Computed values

## (0001)-oriented hexagonal La2O3 with a hydroxyl-terminated surface carrying 10.0 OH sites per nm², reaction C6H6N* + H* → aniline at a full inhibitor layer of aniline (bound by aniline + OH* → C6H6N* + H2O; 3.3 per nm²), supercell area of 1.20 nm²
r2SCAN+rVV10 results
remark: the slab has a lower form; the surface has many forms, and lower ones may exist
ΔZPE‡: -0.10 eV